First-principles data

compound	symmetry	system	theory	computed E_gap [eV]
KTlO	C2/m	ε_[100] = +0.8%, uniaxial	GW (G0W0 from HSE06)	2.39